DFT results

triclinic C₁₈H₁₇NO₃S [P1̄, no. 2]; r2SCAN+rVV10; number of electrons in occupied 2p states per N atom 3.5; occupied N 2p band center relative to the valence band maximum -5.95 eV; number of electrons in occupied 3p states per S atom 3.9; occupied S 3p band center relative to the valence band maximum -3.08 eV
tetragonal Sc₅Ni₂Ir [I4/mcm, no. 140]; r2SCAN; number of electrons in occupied 3d states per Sc atom 1.8; DOS-weighted average of E − E_F over occupied Sc 3d states -1.93 eV; number of electrons in occupied 3d states per Ni atom 8.9; DOS-weighted average of E − E_F over occupied Ni 3d states -2.23 eV; number of electrons in occupied 5d states per Ir atom 8.2; DOS-weighted average of E − E_F over occupied Ir 5d states -3.03 eV
tetragonal Ir₂CoGa [P4/mmm, no. 123]; r2SCAN; number of electrons in occupied 5d states per Ir atom 8.1; DOS-weighted average of E − E_F over occupied Ir 5d states -3.30 eV; number of electrons in occupied 3d states per Co atom 7.5; DOS-weighted average of E − E_F over occupied Co 3d states -2.94 eV; number of electrons in occupied 4s states per Ga atom 1.0; DOS-weighted average of E − E_F over occupied Ga 4s states -8.35 eV
Rh2SbAs [P21/m]; r2SCAN; number of electrons in occupied 4s states per As atom 1.7; DOS-weighted average of E − E_F over occupied As 4s states -12.09 eV; number of electrons in occupied 4p states per As atom 3.3; DOS-weighted average of E − E_F over occupied As 4p states -4.68 eV
tetragonal Pt₉CuGa₂ [P4/mmm, no. 123]; r2SCAN; number of electrons in occupied 4p states per Ga atom 2.1; DOS-weighted average of E − E_F over occupied Ga 4p states -5.03 eV
BaCaBiBr [R-3m]; r2SCAN+rVV10; number of electrons in occupied 5p states per Ba atom 6.0; occupied Ba 5p band center relative to the valence band maximum -13.12 eV; number of electrons in occupied 6s states per Bi atom 1.8; occupied Bi 6s band center relative to the valence band maximum -9.05 eV; number of electrons in occupied 6p states per Bi atom 5.0; occupied Bi 6p band center relative to the valence band maximum -0.43 eV
hexagonal YCuSi [P6̄m2, no. 187]; r2SCAN; number of electrons in occupied 4d states per Y atom 2.1; DOS-weighted average of E − E_F over occupied Y 4d states -2.25 eV; number of electrons in occupied 3d states per Cu atom 9.7; DOS-weighted average of E − E_F over occupied Cu 3d states -3.54 eV; number of electrons in occupied 3p states per Si atom 3.4; DOS-weighted average of E − E_F over occupied Si 3p states -2.46 eV
monoclinic C₂₀H₁₈ [C2, no. 5]; r2SCAN+rVV10; number of electrons in occupied 2p states per C atom 3.1; occupied C 2p band center relative to the valence band maximum -5.22 eV; number of electrons in occupied 1s states per H atom 0.7; occupied H 1s band center relative to the valence band maximum -5.76 eV
orthorhombic Ta₄W₃Ru [Pmmm, no. 47]; r2SCAN; number of electrons in occupied 5d states per Ta atom 3.9; DOS-weighted average of E − E_F over occupied Ta 5d states -2.53 eV; number of electrons in occupied 5d states per W atom 5.0; DOS-weighted average of E − E_F over occupied W 5d states -2.24 eV; number of electrons in occupied 4d states per Ru atom 7.3; DOS-weighted average of E − E_F over occupied Ru 4d states -3.13 eV
tetragonal Ti₅S₄ [I4/m, no. 87]; r2SCAN; number of electrons in occupied 3d states per Ti atom 3.1; DOS-weighted average of E − E_F over occupied Ti 3d states -2.02 eV; number of electrons in occupied 3p states per S atom 4.6; DOS-weighted average of E − E_F over occupied S 3p states -5.09 eV
hexagonal Sc₃Ni₂CuZn₃ [P6̄2m, no. 189]; r2SCAN; number of electrons in occupied 3d states per Sc atom 2.1; DOS-weighted average of E − E_F over occupied Sc 3d states -1.91 eV; number of electrons in occupied 3d states per Ni atom 8.9; DOS-weighted average of E − E_F over occupied Ni 3d states -1.99 eV; number of electrons in occupied 3d states per Cu atom 9.8; DOS-weighted average of E − E_F over occupied Cu 3d states -3.39 eV
triclinic Mn₃Sb₅O₉I₃ [P1̄, no. 2]; r2SCAN+U+rVV10; number of electrons in occupied 2p states per O atom 5.1; occupied O 2p band center relative to the valence band maximum -3.94 eV; number of electrons in occupied 5p states per I atom 5.5; occupied I 5p band center relative to the valence band maximum -1.62 eV
tetragonal Y₂NiIrB₂N₂ [P4̄m2, no. 115]; r2SCAN; number of electrons in occupied 2p states per B atom 2.3; DOS-weighted average of E − E_F over occupied B 2p states -5.27 eV; number of electrons in occupied 2p states per N atom 4.1; DOS-weighted average of E − E_F over occupied N 2p states -4.83 eV
hexagonal MnIrGe [P6̄2m, no. 189]; r2SCAN; number of electrons in occupied 4p states per Ge atom 3.2; DOS-weighted average of E − E_F over occupied Ge 4p states -4.50 eV
hexagonal Sc₆AlTe₂ [P6̄2m, no. 189]; r2SCAN; number of electrons in occupied 5p states per Te atom 4.6; DOS-weighted average of E − E_F over occupied Te 5p states -4.63 eV
trigonal AlTiTaO₆ [P3̄1c, no. 163]; r2SCAN; number of electrons in occupied 2p states per O atom 5.0; occupied O 2p band center relative to the valence band maximum -2.70 eV
orthorhombic Ir₂In₂B [Immm, no. 71]; r2SCAN; number of electrons in occupied 5d states per Ir atom 8.0; DOS-weighted average of E − E_F over occupied Ir 5d states -3.52 eV; number of electrons in occupied 5s states per In atom 1.1; DOS-weighted average of E − E_F over occupied In 5s states -6.45 eV; number of electrons in occupied 5p states per In atom 2.0; DOS-weighted average of E − E_F over occupied In 5p states -4.42 eV
Cr3S4-type tricobalt tetraselenide; r2SCAN; number of electrons in occupied 3d states per Co atom 7.7; DOS-weighted average of E − E_F over occupied Co 3d states -2.42 eV; number of electrons in occupied 4p states per Se atom 4.5; DOS-weighted average of E − E_F over occupied Se 4p states -4.26 eV
tetragonal Zr₈Al [I4/mmm, no. 139]; r2SCAN; number of electrons in occupied 4d states per Zr atom 3.1; DOS-weighted average of E − E_F over occupied Zr 4d states -1.36 eV; number of electrons in occupied 3p states per Al atom 2.5; DOS-weighted average of E − E_F over occupied Al 3p states -2.05 eV
orthorhombic La₂Al₂GeS₈ [Cmc2₁, no. 36]; r2SCAN; number of electrons in occupied 4p states per Ge atom 2.1; number of electrons in occupied 3p states per S atom 4.7; occupied S 3p band center relative to the valence band maximum -2.25 eV
hexagonal Mg₃AgAl₃Ge₂ [P6̄2m, no. 189]; r2SCAN; number of electrons in occupied 4p states per Ge atom 3.7; DOS-weighted average of E − E_F over occupied Ge 4p states -3.35 eV
triclinic NiHCl₄ [P1̄, no. 2]; r2SCAN+U+rVV10; number of electrons in occupied 3d states per Ni atom 8.3; occupied Ni 3d band center relative to the valence band maximum -3.04 eV; number of electrons in occupied 1s states per H atom 0.4; occupied H 1s band center relative to the valence band maximum -6.14 eV; number of electrons in occupied 3p states per Cl atom 5.3; occupied Cl 3p band center relative to the valence band maximum -2.37 eV
CuAlW2O8 [P2/c]; r2SCAN; number of electrons in occupied 2p states per O atom 4.9; occupied O 2p band center relative to the valence band maximum -5.54 eV
K3Cu2Br2Cl5 [I4/mmm]; r2SCAN+U+rVV10; number of electrons in occupied 3p states per Cl atom 5.6; DOS-weighted average of E − E_F over occupied Cl 3p states -2.43 eV